Calculated properties

crystal	symmetry	system	experiment	method	remark	result
Ag1 F1 Pb1 Te1	P4/nmm, No. 129	-	-	DFT-r2SCAN	doubtful	harmonic mean of the directional hole effective masses 0.697 m0
Ge1 O5 Sc2	C2/c, No. 15	uniaxial ε_[010] = +2%, ε⊥ = 0	-	SG4	doubtful	harmonic mean of the directional hole effective masses 2.775 m0
Ag2 Mg1 O4 Si1	I-4, No. 82	at p = 2 GPa	-	TASK	doubtful	harmonic mean of the directional hole effective masses 2.440 m0
Zn2Al2S2Se3	P-3m1	-	-	r²SCAN+D3(BJ)	-	harmonic mean of the directional hole effective masses 0.534 m0
O6 Sr2 U1 Zn1	Fm-3m, No. 225	-	-	DFT-PBEsol	doubtful	harmonic mean of the directional hole effective masses 1.265 m0
zinc-blende cadmium(II) selenide	-	uniaxial ε_[111] = +2.25%, ε⊥ = 0	unstrained CdSe (P63mc): hole mass = 0.6 m_e (density-of-states)	DFT-r2SCAN	-	harmonic mean of the directional hole effective masses 0.231 m0; E(ε) − E(0) 3.167 meV/atom; uniaxial normal stress (compression negative) 1.809 GPa
Cs1 Pd1 Se2 Tl1	Imm2, No. 44	-	-	DFT-HSE06	doubtful	harmonic mean of the directional hole effective masses 0.641 m0
Ga1 Ge1 K1 O4	C2, No. 5	-	-	DFT-PBEsol	doubtful	harmonic mean of the directional hole effective masses 4.825 m0
Ca5 Sr1 Te6	C2/m, No. 12	-	-	MS1	-	harmonic mean of the directional hole effective masses 0.368 m0
Al3 In1 P4	Amm2, No. 38	at the lattice parameters of GaAl3P4	-	DFT-PBEsol	-	harmonic mean of the directional hole effective masses 0.308 m0
C7H5IO2	P21, No. 4	at p = 3 GPa	-	rVV10	-	harmonic mean of the directional hole effective masses 1.241 m0
At1 Br2 F1	Cmc21, No. 36	-	-	rVV10	-	harmonic mean of the directional hole effective masses 1.549 m0; Voigt–Reuss–Hill shear modulus 7.35 GPa; Young's modulus (Voigt–Reuss–Hill average) 19.45 GPa; Poisson's ratio νH in the Hill approximation 0.323